α-elemental tin by HSE06 => average DOS within approximately ±0.2 eV of the Fermi level 0.011 states/eV per atom